First-principles data

Compound & Space group & Method & Lowest Γ-point phonon frequency excluding acoustic modes (imaginary reported as negative) [cm-1] \\
\hline
NiPd3 & Pm-3m & rev-vdW-DF2 & 146.6 \\
Sr2HfTiO6 & I4/m & SevenNet-0 (machine-learned potential) & -52.21 \\
Pt2Ag2AlAs & P4mm & PET-OMAD-S (machine-learned potential) & 45.58 \\
CGeSi4 & Imm2 & GFN1-xTB (tight binding) & 104.8 \\
ZrSi5N8 & I-4 & PET-OMAD-S (machine-learned potential) & 69.83 \\
Sn2PbSeTe2 & P-3m1 & PET-OMAD-S (machine-learned potential) & 34.74 \\
Cd2SeTe & P3m1 & GGA-PBE & 31.19 \\
CaCd2 & I4/mmm & AM05 & 110.4 \\